r²SCAN+rVV10 gives a surface Ta atom (bonded to 10 Ta, and to 3 O of the adsorbate; 0.3 Å above the adsorbate-free surface's top heavy atom) beside reacted RuO4 (split into ORu (on Ta) and 3 × O (on Ta)) on adsorbate-free Ta (110) facet (surface coverage 0.81 nm⁻²) (remark: other products may be lower) a shortest Ta–Ta bond length of 2.99 Å, a longest Ta–Ta bond of 3.50 Å, a shortest Ta–O bond length to the adsorbate of 2.00 Å and a maximum Ta–O bond distance to the adsorbate of 2.13 Å.